Q: What does r²SCAN+rVV10 give for C18H8Cl2CuI2N2O2 (P21/c)?
A: The magnetisation is 0.026 T.

Task: estimate the DFT-r2SCAN result for IrSe2F (C2/m).
Answer: mean Bader charge (Ir) 0.62 e, mean Bader charge (Se) 0.03 e and mean Bader charge (F) -0.68 e

Q: What does DFT-r2SCAN give for LaMgSi (C2/m)?
A: The absorption of a small sphere in water (400 to 700 nm) is 14 μm²/μm³ and the absorption of a small sphere in water (700 to 1350 nm) is 4.6 μm²/μm³.

Task: estimate the DFT-r2SCAN result for Au2ZnBi (P21/m).
Answer: states at Fermi level with spin-orbit coupling 0.34 per eV per atom